Calculated properties

Calculations on BiGaSeO₆ (space group P-31c, No. 163) with r2SCAN shifted to the HSE06 gap+SOC yield an energy at which direct absorption first reaches 1 per micrometre of 3.07 eV, a computed absorption onset energy minus bandgap of 0.25 eV, an energy at which direct absorption first reaches 10 per micrometre of 3.47 eV, a linear absorption coefficient (direct transitions, 589 nm) of 0.00 per μm and an ideal solar cell efficiency for a 0.5 μm thick absorber with direct absorption only of 3.3 %. With r2SCAN+U shifted to the HSE06 gap, we obtain for MgFe2(PO4)2(OH)2·8H2O (space group P-1) an energy at which direct absorption first reaches 1 per micrometre of 3.87 eV, a computed absorption onset energy minus bandgap of 0.03 eV, an energy at which direct absorption first reaches 10 per micrometre of 4.43 eV, a linear absorption coefficient (direct transitions, 589 nm) of 0.00 per μm and an ideal solar cell efficiency for a 0.5 μm thick absorber with direct absorption only of 0.1 %. Calculations on Rb₂Zn(SeO₃)₂ (space group R-3m, No. 166) with r2SCAN shifted to the HSE06 gap yield an energy at which direct absorption first reaches 1 per micrometre of 6.14 eV, a computed absorption onset energy minus bandgap of 0.25 eV, an energy at which direct absorption first reaches 10 per micrometre of 6.24 eV, a linear absorption coefficient (direct transitions, 589 nm) of 0.00 per μm and an ideal solar cell efficiency for a 0.5 μm thick absorber with direct absorption only of 0.0 %. With r2SCAN+rVV10 shifted to the HSE06 gap, we obtain for SiSeS (space group Cmmm, No. 65) an energy at which direct absorption first reaches 1 per micrometre of 3.40 eV, a computed absorption onset energy minus bandgap of 0.36 eV, an energy at which direct absorption first reaches 10 per micrometre of 3.72 eV, a linear absorption coefficient (direct transitions, 589 nm) of 0.00 per μm and an ideal solar cell efficiency for a 0.5 μm thick absorber with direct absorption only of 1.9 %. Calculations on LiCaLaS3 (space group Pnma) with r2SCAN shifted to the HSE06 gap yield an energy at which direct absorption first reaches 1 per micrometre of 3.22 eV, a computed absorption onset energy minus bandgap of 0.46 eV, an energy at which direct absorption first reaches 10 per micrometre of 3.62 eV, a linear absorption coefficient (direct transitions, 589 nm) of 0.00 per μm and an ideal solar cell efficiency for a 0.5 μm thick absorber with direct absorption only of 3.3 %. Calculations on β-ytterbium orthoborate with r2SCAN shifted to the HSE06 gap yield an energy at which direct absorption first reaches 1 per micrometre of 4.53 eV, a computed absorption onset energy minus bandgap of 0.01 eV, an energy at which direct absorption first reaches 10 per micrometre of 4.69 eV, a linear absorption coefficient (direct transitions, 589 nm) of 0.00 per μm and an ideal solar cell efficiency for a 0.5 μm thick absorber with direct absorption only of 0.0 %. Calculations on C₁₀H₆Br₄Cl₂HgN₂ (space group P-4b2, No. 117) with r2SCAN+rVV10 shifted to the HSE06 gap yield an energy at which direct absorption first reaches 1 per micrometre of 4.39 eV, a computed absorption onset energy minus bandgap of 0.22 eV, an energy at which direct absorption first reaches 10 per micrometre of 4.85 eV, a linear absorption coefficient (direct transitions, 589 nm) of 0.00 per μm and an ideal solar cell efficiency for a 0.5 μm thick absorber with direct absorption only of 0.0 %. With r2SCAN shifted to the HSE06 gap, we obtain for TmPaGe₂O₈ (space group I-4m2, No. 119) (remark: 4f levels left out) an energy at which direct absorption first reaches 1 per micrometre of 5.05 eV, a computed absorption onset energy minus bandgap of 0.01 eV, an energy at which direct absorption first reaches 10 per micrometre of 5.13 eV, a linear absorption coefficient (direct transitions, 589 nm) of 0.00 per μm and an ideal solar cell efficiency for a 0.5 μm thick absorber with direct absorption only of 0.0 %.